{"formula": "amorphous InGaZnO4 with 6.9 OH per nm²", "case": "surface O atom (bonded to Zn and Ga, and to Ta of the adsorbate; 0.5 Å below the adsorbate-free surface's top heavy atom) beside the adsorbed product of the step O-H* + O-Ta(NMe2)4* → (O)2Ta(NMe2)3* + HNMe2 (earlier: Ta(NMe2)5 binds at O-H and loses NMe2 as HNMe2), coverage 0.86 per nm²", "xc": "HSE06 ΔSCF on r2SCAN+rVV10 geometries", "remark": "its lab check passed, but had no case like this; one small patch, and a learned potential made the glass; the surface is metastable, as it has a lower form; the product may have lower forms", "binding energy Eb of the oxygen 1s level with respect to the vacuum level of the surface without adsorbates (calibrated to one measured line) [eV]": 535.70, "XPS chemical shift of O 1s from the substrate component [eV]": 1.17}
{"formula": "clean Cu2O(111) slab", "case": "surface O atom (bonded to 3 Cu, and to Hf of the adsorbate; 0.1 Å above the adsorbate-free surface's top heavy atom) beside reacted Hf(MeCp)2Me(OMe) (split into C13H17HfO (on O) and CH3 (on Cu)), surface concentration Γ = 0.81 nm⁻²", "xc": "HSE06 ΔSCF on r2SCAN+rVV10 geometries", "remark": "its lab check passed, but had no case like this; another termination may be more stable; the surface is metastable, as it has a lower form; includes a rearrangement of the slab; other products may be lower", "binding energy Eb of the oxygen 1s level with respect to the vacuum level of the surface without adsorbates (calibrated to one measured line) [eV]": 536.05, "XPS chemical shift of O 1s from the substrate component [eV]": 0.38}
{"formula": "(101) face of alpha-cristobalite SiO2 carrying 4.9 hydroxyls per square nanometre as single silanols", "case": "O atom (in Cl2HOV; bonded to H and V; accepting an H bond from O) of the adsorbed product of the step O-VCl3* + H2O + H2O → O-VCl2(OH)* + HCl + H2O (earlier: VCl4 binds at O-H and loses Cl as HCl), surface concentration Γ = 0.61 nm⁻²", "xc": "HSE06 ΔSCF on r2SCAN+rVV10 geometries", "remark": "its lab check passed, but had no case like this; the product may have lower forms", "binding energy Eb of the oxygen 1s level with respect to the vacuum level of the surface without adsorbates (calibrated to one measured line) [eV]": 537.93, "XPS chemical shift of O 1s from the substrate component [eV]": -0.02}
{"formula": "o-phase Hf0.5Zr0.5O2 with W(001) top and bottom electrodes", "case": "O atom (bonded to 2 Zr at 2.02 to 2.15 Å and 1 Hf at 2.29 Å; 2.1 Å from the defect's centre; 4.0 Å into the orthorhombic Hf0.5Zr0.5O2 from the electrode's outer plane that the polarization points towards) at an O vacancy (2.0 Å into the orthorhombic Hf0.5Zr0.5O2 from the electrode's outer plane that the polarization points towards) in a stack", "xc": "PBEsol ΔSCF on r2SCAN geometries", "remark": "atoms' shifts narrowly missed their lab check; one small model of the interface; the oxide's binding energies are probably too high", "O 1s BE (vs. EF, calibrated to one measured line) [eV]": 530.79}
{"formula": "hydroxylated monoclinic HfO2(-111), with 2.3 terminal OH and 2.3 bridging OH per nm²", "case": "surface O atom (bonded to H and Hf, and to Ti of the adsorbate; accepting an H bond from O; 0.1 Å above the adsorbate-free surface's top heavy atom) beside intact adsorbed Ti(OiPr)4, coverage 0.57 per nm²", "xc": "PBEsol ΔSCF on r2SCAN+rVV10 geometries", "remark": "its lab check passed, but had no case like this", "binding energy Eb of the oxygen 1s level with respect to the vacuum level of the surface without adsorbates (calibrated to one measured line) [eV]": 536.56, "XPS chemical shift of O 1s from the substrate component [eV]": 1.21}
{"formula": "hydroxylated (0001) slab of hexagonal La2O3 (OH coverage: 10.0 nm⁻²)", "case": "surface O atom (bonded to 2 La, and to Hf of the adsorbate; 0.2 Å below the adsorbate-free surface's top heavy atom) beside the adsorbed product of the step O-H* + Hf(NEtMe)4 → O-Hf(NEtMe)3* + HNEtMe, surface concentration Γ = 0.83 nm⁻²", "xc": "r2SCAN ΔSCF on r2SCAN+rVV10 geometries", "remark": "its lab check passed, but had no case like this; one of several forms of this termination; the surface is metastable, as it has a lower form; the product may have lower forms; a little less sure, as it converged slowly", "binding energy Eb of the oxygen 1s level with respect to the vacuum level of the surface without adsorbates (calibrated to one measured line) [eV]": 532.72}
{"formula": "hydroxylated wurtzite ZnO(0001), with 5.6 bridging OH per nm²", "case": "surface O atom (bonded to H and Zn, and to Si of the adsorbate; donating an H bond to O; 0.7 Å above the adsorbate-free surface's top heavy atom) beside intact adsorbed SiH2Cl2, coverage 0.92 per nm²", "xc": "HSE06 ΔSCF on r2SCAN+rVV10 geometries", "remark": "its lab check passed, but had no case like this; the slab has an unscreened polarization field; the slab's own field lowers the top's lines by roughly 0.2 eV against the substrate's; at best metastable, as a reacted form is lower; a bond of the surface opens", "binding energy Eb of the oxygen 1s level with respect to the vacuum level of the surface without adsorbates (calibrated to one measured line) [eV]": 534.83, "XPS chemical shift of O 1s from the substrate component [eV]": 1.71}
{"formula": "Si(100)-(2×1), with one OH and one H on each dimer, and every OH on the same side of the row", "case": "O atom (in a molecule with no bond to the surface; bonded to C; accepting an H bond from O) of intact adsorbed CF3COOH, coverage 0.85 per nm²", "xc": "r2SCAN ΔSCF on r2SCAN+rVV10 geometries", "remark": "the surface is metastable, as it has a lower form; at best metastable, as a reacted form is lower; less sure, as electrons probably drifted into a level that the hole pulls down", "binding energy Eb of the oxygen 1s level with respect to the vacuum level of the surface without adsorbates (calibrated to one measured line) [eV]": 537.41}
{"formula": "sandwich of non-crystalline Al2O3 between molybdenum (110) slabs enriched in oxygen by 6.2 atoms per nm²", "case": "O atom (bonded to 1 Al at 1.76 Å and 2 Mo at 2.06 to 2.10 Å; 3.6 Å from the defect's centre; 1.9 Å into the amorphous Al2O3 from the electrode's outer plane) at interstitial C (in the electrode's outer plane) in a stack", "xc": "r2SCAN ΔSCF", "remark": "atoms' shifts narrowly missed their lab check; one small model of the interface; the stack has a lower, rebuilt form; includes a wider rearrangement of the stack; the oxide's binding energies are probably too high", "O 1s BE (vs. EF, calibrated to one measured line) [eV]": 530.23}
{"formula": "hydroxylated monoclinic ZrO2(-111), with 4.5 bridging OH per nm²", "case": "surface O atom (bonded to H and 2 Zr; donating an H bond to O; 0.3 Å below the adsorbate-free surface's top heavy atom) beside intact adsorbed SiMe3(OEt), coverage 0.75 per nm²", "xc": "HSE06 ΔSCF on r2SCAN+rVV10 geometries", "remark": "its lab check passed, but had no case like this; a bond of the surface opens", "binding energy Eb of the oxygen 1s level with respect to the vacuum level of the surface without adsorbates (calibrated to one measured line) [eV]": 535.51, "XPS chemical shift of O 1s from the substrate component [eV]": 0.88}
{"formula": "adsorbate-free W (110) facet", "case": "O atom (in C11H10Co2O5; bonded to C, and to 3 W of the surface) of the adsorbed product of the step CCTBA → CO* + C11H10Co2O5* (CCTBA dissociates at its Co-C bond), surface concentration Γ = 0.88 nm⁻²", "xc": "PBEsol ΔSCF on r2SCAN+rVV10 geometries", "remark": "its lab check passed, but had no case like this; the product may have lower forms", "O 1s binding energy (referenced to the Fermi level, calibrated to one measured line) [eV]": 532.31}
{"formula": "hydroxylated (111) surface of bixbyite-type Y2O3 with a bridging OH coverage of 3.1 nm⁻²", "case": "O atom (in CH3O3S; bonded to S, and to Y of the surface; one of 3 alike) of the adsorbed product of the step OH* + MeSO3H → O3SMe* + H2O, surface concentration Γ = 0.52 nm⁻²", "xc": "HSE06 ΔSCF on r2SCAN+rVV10 geometries", "remark": "its lab check passed, but had no case like this; the product may have lower forms", "binding energy Eb of the oxygen 1s level with respect to the vacuum level of the surface without adsorbates (calibrated to one measured line) [eV]": 536.75, "XPS chemical shift of O 1s from the substrate component [eV]": 3.95}
{"formula": "hydroxylated anatase TiO2(001) at a terminal OH coverage of 4.7 nm⁻²", "case": "surface O atom (bonded to Ti, and to Ti of the adsorbate; 0.3 Å above the adsorbate-free surface's top heavy atom) beside the adsorbed product of the step O-H* + Ti(OEt)4 → O-Ti(OEt)3* + EtOH, surface concentration Γ = 0.78 nm⁻²", "xc": "r2SCAN ΔSCF on r2SCAN+rVV10 geometries", "remark": "its lab check passed, but had no case like this; the real surface's full reconstruction is left out; the product may have lower forms", "binding energy Eb of the oxygen 1s level with respect to the vacuum level of the surface without adsorbates (calibrated to one measured line) [eV]": 535.38, "XPS chemical shift of O 1s from the substrate component [eV]": -0.28, "initial-state O 1s chemical shift referenced to the substrate signal [eV]": -0.50, "relaxation contribution to the O 1s chemical shift with respect to the substrate peak [eV]": 0.22}
{"formula": "bare (0001) surface of α-Al2O3", "case": "surface O atom (bonded to 3 Al, and to S of the adsorbate; 0.1 Å below the adsorbate-free surface's top heavy atom) beside adsorbed atomic S, surface concentration Γ = 0.73 nm⁻²", "xc": "HSE06 ΔSCF on r2SCAN+rVV10 geometries", "remark": "its lab check passed, but had no case like this", "binding energy Eb of the oxygen 1s level with respect to the vacuum level of the surface without adsorbates (calibrated to one measured line) [eV]": 537.12, "XPS chemical shift of O 1s from the substrate component [eV]": 1.88}
{"formula": "p(2×1)-O/Mo(110) (0.5 ML, threefold hollow)", "case": "surface O atom (bonded to 3 Mo, and to W of the adsorbate; level with the adsorbate-free surface's top heavy atom; one of 2 alike) beside reacted WCl5 (split into Cl4W (on Mo and O) and Cl (on Mo)), surface concentration Γ = 0.89 nm⁻²", "xc": "r2SCAN ΔSCF on r2SCAN+rVV10 geometries", "remark": "its lab check passed, but had no case like this; other products may be lower", "O 1s binding energy (referenced to the Fermi level, calibrated to one measured line) [eV]": 530.83}
{"formula": "TiN(111)/orthorhombic Hf0.5Zr0.5O2/TiN(111) stack with 5.6 additional O atoms per nm²", "case": "O atom (bonded to 2 Ti at 2.22 to 2.26 Å, 2 Hf at 2.26 Å and 1 La at 2.44 Å; bonded to the added La; 1.6 Å into the orthorhombic Hf0.5Zr0.5O2 from the electrode's outer plane that the polarization points towards) at La on Ti's site (0.3 Å outside the electrode's outer plane that the polarization points towards) in a stack", "xc": "PBEsol ΔSCF on r2SCAN geometries", "remark": "atoms' shifts narrowly missed their lab check; one small model of the interface; the oxide has a head-to-head domain wall; the oxide's binding energies are probably too high", "O 1s BE (vs. EF, calibrated to one measured line) [eV]": 531.19}
{"formula": "OH/H2O-terminated AlN(0001) (3:1, one adsorbate on each top Al atom)", "case": "surface O atom (bonded to 2 H and Al; donating an H bond to Cl, donating an H bond to O; level with the adsorbate-free surface's top heavy atom) beside intact adsorbed SiCl4, surface concentration Γ = 1.00 nm⁻²", "xc": "PBEsol ΔSCF on r2SCAN+rVV10 geometries", "remark": "its lab check passed, but had no case like this; the slab has an unscreened polarization field; the surface is metastable, as it has a lower form; partly dissociated, with a bond stretched by over 18%; the slab's own field lowers the top's lines by roughly 0.55 eV against the substrate's; a bond of the surface opens", "binding energy Eb of the oxygen 1s level with respect to the vacuum level of the surface without adsorbates (calibrated to one measured line) [eV]": 537.76}
{"formula": "hydroxylated bixbyite In2O3(111), with 3.4 bridging OH per nm²", "case": "surface O atom (bonded to In, and to Si of the adsorbate; accepting an H bond from O; 0.6 Å above the adsorbate-free surface's top heavy atom) beside reacted SiMe3Cl (split into C3H9Si (on O) and Cl (on In)), coverage 0.56 per nm²", "xc": "HSE06 ΔSCF on r2SCAN+rVV10 geometries", "remark": "its lab check passed, but had no case like this; other products may be lower", "binding energy Eb of the oxygen 1s level with respect to the vacuum level of the surface without adsorbates (calibrated to one measured line) [eV]": 534.03, "XPS chemical shift of O 1s from the substrate component [eV]": 0.20}
{"formula": "OH/H2O-terminated GaN(0001) (3:1, one adsorbate on each top Ga atom)", "case": "surface O atom (bonded to Ga, and to Si of the adsorbate; level with the adsorbate-free surface's top heavy atom) beside the adsorbed product of the step O-H* + Si2Cl6 → O-Si(SiCl3)Cl2* + HCl (SiCl3 = trichlorosilyl), surface concentration Γ = 0.95 nm⁻²", "xc": "r2SCAN ΔSCF on r2SCAN+rVV10 geometries", "remark": "its lab check passed, but had no case like this; the slab has an unscreened polarization field; the surface is metastable, as it has a lower form; the slab's own field lowers the top's lines by roughly 0.2 eV against the substrate's; the product may have lower forms", "binding energy Eb of the oxygen 1s level with respect to the vacuum level of the surface without adsorbates (calibrated to one measured line) [eV]": 535.95}
{"formula": "pristine β-Ga2O3(010)", "case": "surface O atom (bonded to 2 Ga, and to Ti of the adsorbate; 0.1 Å above the adsorbate-free surface's top heavy atom) beside the adsorbed product of the step TiCl4 → TiCl3* + Cl*, surface concentration Γ = 0.73 nm⁻²", "xc": "HSE06 ΔSCF on r2SCAN+rVV10 geometries", "remark": "its lab check passed, but had no case like this; the surface is metastable, as it has a lower form; the product may have lower forms", "binding energy Eb of the oxygen 1s level with respect to the vacuum level of the surface without adsorbates (calibrated to one measured line) [eV]": 537.23, "XPS chemical shift of O 1s from the substrate component [eV]": 0.94}
{"formula": "bare zinc-blende ZnS(110)", "case": "O atom (bonded to S and Zn of the surface; O-surface S 1.65 Å, O-surface Zn 1.99 Å) of reacted O3 (split into 3 × O (on S and Zn)), surface concentration Γ = 0.82 nm⁻²", "xc": "PBEsol ΔSCF on r2SCAN+rVV10 geometries", "remark": "its lab check passed, but had no case like this; other products may be lower", "binding energy Eb of the oxygen 1s level with respect to the vacuum level of the surface without adsorbates (calibrated to one measured line) [eV]": 536.58}
{"formula": "TiN(001)–monoclinic HfO2(010)–TiN(001) sandwich structure", "case": "O atom (bonded to 1 Mg at 2.05 Å and 3 Hf at 2.11 to 2.19 Å; bonded to the added Mg; 4.3 Å into the monoclinic HfO2(010) from the electrode's outer plane) at Mg on Hf's site (3.2 Å into the monoclinic HfO2(010) from the electrode's outer plane) in a stack", "xc": "r2SCAN ΔSCF", "remark": "atoms' shifts narrowly missed their lab check; one small model of the interface; the stack has a lower, rebuilt form; the oxide's binding energies are probably too high", "O 1s BE (vs. EF, calibrated to one measured line) [eV]": 531.34}
{"formula": "bare Co(0001)", "case": "O atom (in C11H10Co2O5; bonded to C, and to Co of the surface; one of 3 alike) of the adsorbed product of the step CCTBA → CO* + C11H10Co2O5* (CCTBA dissociates at its Co-C bond), coverage 1.19 per nm²", "xc": "PBEsol ΔSCF on r2SCAN+rVV10 geometries", "remark": "its lab check passed, but had no case like this; the product may have lower forms", "O 1s binding energy (referenced to the Fermi level, calibrated to one measured line) [eV]": 531.15}